Crystal & Symmetry & System & Method & Remark & Electron affinity [eV] \\
\hline
(11$\bar{2}$0) CuPt-ordered In$_{0.5}$Ga$_{0.5}$As surface & - & 8.3 Å film & PBE+D3(BJ) & - & 3.91 \\
ordered Hf$_{0.5}$Zr$_{0.5}$S$_{2}$ & C2/m, no. 12 & two-dimensional structure, 4 layers & PBE+D3(BJ) & - & 5.35 \\
GeBiSbTe4 & R3m & sheet, 2 layers & LAK & doubtful & 5.08 \\
GeCrTe$_{3}$ & R$\bar{3}$, no. 148 & two-dimensional structure, 1 layer & DFT-LDA & - & 4.86 \\
(11$\bar{2}$0) 2H-SiC surface & - & 10.8 Å film, hydrogen-capped & HSE06@PBE & - & 1.89 \\
ZnSiN2 & P3m1 & (11-20) surface, 6.1 Å film & HSE06@PBE & - & 3.63 \\
ScInGaN3 & P3m1 & (11-20) surface, 9.5 Å film & GGA-PBE & - & 4.39 \\
(100) ordered Ga$_{0.4}$Al$_{0.6}$Sb surface & C2, no. 5 & 19.4 Å film & RPBE & - & 3.92 \\